First-principles data

Formula; System; Theory; Binding energy of the Ru 3d5/2 photoemission line (zero at the Fermi level, calibrated using one measured line) [eV]; Ruthenium 3d5/2 core-electron binding energy shift (ΔCEBE) from the same level in the substrate [eV]
(0001) face of ruthenium with 25% of its hcp hollows filled by oxygen in a 2×2 superstructure; "surface Ru atom (bonded to 9 Ru, and to O of the adsorbate; 1.2 Å below the adsorbate-free surface's top heavy atom) beside intact adsorbed SO2, coverage 0.99 per nm²"; RPBE ΔSCF on r²SCAN+rVV10 geometries; 279.74; -0.25